SrAu2GeS2Se2 (#1)
functional: WC
remark: doubtful: it includes the strain energy of another functional's geometry
E_f: -0.59 eV per atom

MgCu8 (#139)
functional: PET-OMAD-S (machine-learned potential)
E_f: -0.01 eV per atom

Pd4Ag2Hg (#71)
functional: GGA-PBEsol
E_f: -0.10 eV per atom

InMnVBr6 (#149)
functional: mBEEF
E_f: -1.13 eV per atom

NbO2 (#205)
functional: r²SCAN
E_f: -2.61 eV per atom
lab value: NbO2 (I41/a): formation enthalpy -796.2 kJ/mol (298 K)

BaTiBi2 (#63)
functional: LDA
remark: doubtful: it includes the strain energy of another functional's geometry
E_f: -0.46 eV per atom

InGa3PSb3 (#38)
functional: PET-MAD-S 1.6 (machine-learned potential)
E_f: -0.26 eV per atom

Ca4AgGeN2 (#38)
functional: r²SCAN
E_f: -0.76 eV per atom

Hg2Sn2TeSSe2 (#8)
functional: r²SCAN-L
remark: doubtful: it includes the strain energy of another functional's geometry
E_f: -0.18 eV per atom

MnIrNiAl (#47)
functional: r²SCAN
remark: doubtful: it relaxed to a cell whose proportions differ from the given one's by over 8%
E_f: -0.63 eV per atom

Ti2PdNi3Al2 (P3m1)
functional: RPA@r²SCAN
E_f: -0.55 eV per atom

chalcopyrite MgGeP2
functional: WC
E_f: -0.31 eV per atom